We ran DFT-r2SCAN on MgPd9Al2 in No. 123 and found that its shear modulus is 45.9 GPa, its Young's modulus is 126 GPa, its Poisson ratio is 0.37, its density is 9.73 g/cm³, its hydrostatic bulk modulus is 166 GPa and its universal anisotropy index is 2.7.
We ran DFT-r2SCAN on SrGd2O4 in Fd-3m and found that its shear modulus is 38.7 GPa, its Young's modulus is 104 GPa, its Poisson ratio is 0.34, its density is 6.36 g/cm³, its hydrostatic bulk modulus is 111 GPa and its universal anisotropy index is 0.75.